Simulation summary

[r2SCAN, at 300 K with vibrations] NaLiF2 (Fd-3m): V(300 K) from r2SCAN with phonon contributions = 10.47 Å3/atom
[r2SCAN, at 300 K with vibrations] LuAlO3 (Pnma): V(300 K) from r2SCAN with phonon contributions = 10.03 Å3/atom